| Compound | Space group | System | Functional | Calculated bandgap energy [eV] |
|---|---|---|---|---|
| SrGeF6 | Fm-3m | - | WC | 6.26 |
| Mg-Rh-Bi compound MgRh2Bi4 | R-3m | (10-11) slab, 3.9 Å slab | HSE06 | 0.00 |
| Mg-Au-Ag compound Mg2AuAg | - | (110) slab, approximately 9 Å thick | PBEsol+SOC | 0.00 |
| Cl1 Cs1 H1 O1 Rb1(010) surface | Cm | 10.8 Å slab | HSEsol | 3.25 |
| Pd2NiSb6 | P-31m | (10-10) surface, 5.7 Å film | GGA-PBEsol | 0.00 |
| beryllium zinc sulfide (BeZn3S4) | I-42m | - | HSE06 | 3.92 |
| beryllium cadmium sulfide (BeCd4S5) | I-4 | - | r²SCAN | 2.03 |
| Sc-Ru-Ir compound Sc3Ru2Ir | P-3m1 | (10-10) slab, 7.8 Å slab | r²SCAN | 0.00 |
| KTlLiRhF6 | F-43m | - | QSGW | 6.63 |
| lanthanum rhodium platinum phosphide (La2RhPtP2) | P-6m2 | - | HSE06 | 0.00 |
| Al3 As1 Ga1 P3(11-20) surface | P3m1 | 7.8 Å slab | TM | 1.86 |
| iridium cobalt germanide (IrCoGe2) | Fm-3m | - | r²SCAN | 0.00 |
| chromium hafnium carbide (Cr2Hf2C3) | C2/m | - | HSE03 | 0.00 |
| Pd-Ni compound PdNi5 | P-6m2 | (11-20) slab, 7.6 Å slab | HISS | 0.00 |
| Fe-Au compound FeAu4 | - | (101) slab, ~8 Å thick ({551} of the parent cubic lattice), outermost Au replaced by Hg | LDA | 0.00 |
| Mg2ScAs2 | P-3m1 | - | HISS | 0.00 |